CoCuSb in P4/nmm, no. 129 by r²SCAN => plasma frequency 4.89 eV, rms Fermi velocity 6.46 ×10⁵ m/s, resistivity times mean free path 15.3 ×10⁻¹⁶ Ω m², lowest plasma frequency 4.09 eV, highest plasma frequency 5.24 eV, resistivity times mean free path along best axis 12.9 ×10⁻¹⁶ Ω m²